Simulation summary

Crystal; Space group; Method; Result
Mn-Co-Ni-Ga compound MnCoNiGa; F-43m; r²SCAN; "position of the reflectivity dip 450 nm; reflectance at the dip 36 %"
calcium platinum tin antimonide CaPt2SnSb; P21/m; r²SCAN; "L* (CIELAB colour) 79; colour parameter a* -2; b* 18; CIELAB chroma C* 18"